{"compound": "MnNp2N3", "space_group": "No. 71", "method": "r2SCAN", "saturation magnetisation μ_0M_s [T]": 0.58, "spin polarisation at the Fermi level [%]": 75}